First-principles data

formula  space group  method  result
Mn3Pd12Pt  P4/mmm  r2SCAN+SOC  orbital magnetic moment of platinum with spins along c 0.096 μB; mL(Pt) with spins along the a direction 0.134 μB
VNbB4  No. 71  r2SCAN+SOC  orbital contribution to the Nb magnetic moment with spins oriented along [−0.79 1 0] -0.002 μB; orbital contribution to the V magnetic moment with spins oriented along [−0.79 1 0] -0.008 μB; orbital contribution to the Nb magnetic moment with spins oriented along [1 0.26 0] -0.001 μB; orbital contribution to the V magnetic moment with spins oriented along [1 0.26 0] -0.004 μB
Co5Ir2  C2/m  r2SCAN+SOC  orbital contribution to the Ir magnetic moment with spins oriented along [1 0 0.14] 0.122 μB; Ir orbital moment for magnetization along the b axis 0.125 μB
VBeKTe3  No. 11  r2SCAN+SOC  orbital contribution to the V magnetic moment with spins oriented along [1 0 0.69] -0.003 μB